Simulation summary

compound	space group	system	theory	result
tetragonal MnFeNi$_6$	#123	ε$_{biax}$ = +0.5% in the (001) plane	GGA-PBEsol	strain component in the direction normal to (001) -0.551 %
MgAl	R-3m	+1% uniaxial strain along [1-100]	GGA-PBEsol	volume 19.3 Å^3/atom